According to DD-PBE0 on HSE06 geometries, a Mg vacancy next to a F substitutional on O (V(Mg)–F(O)) in rock-salt magnesium oxide (charge 0, spin 1/2, about C4v symmetry, nucleus: Mg with 6 O at 2.01 to 2.23 Å, 2.23 Å from the atom with the most spin) (remark: HSE06, which gave the structure, may spread the hole too far) has a C_Q(²⁵Mg) of 6.86 MHz and a Voronoi spin population of the atom of 0.010 electrons.